DFT results

formula; case; method; remark; Arrhenius E_des for intact molecular desorption at 250 °C [eV]; log10 of the molecular desorption rate constant in s⁻¹ at 150 °C; log10 of the molecular desorption rate constant in s⁻¹ at 250 °C; log10 of the molecular desorption rate constant in s⁻¹ at 350 °C; log10 of the molecular desorption rate constant in s⁻¹ at 450 °C
methylated amorphous SiO2 (a model of SiOCH), with 2.8 Si-CH3 and 1.4 OH per nm²; pyridine adsorbed, 1.45 nm² cell; transition-state theory on optB88-vdW//r²SCAN+rVV10; "not checked against measurements; one patch of a glass that a learned potential made; the slab may have a lower form"; 0.88; 6.1; 8.1; 9.4; 10.4